B-Nb2O5 (C2/c), Sc on Nb's site / DD-RSH-CAM / classical barrier to nonradiative capture (electron capture at charge -1): 0.16 eV / emission peak if radiative (electron capture at charge -1): 1.06 eV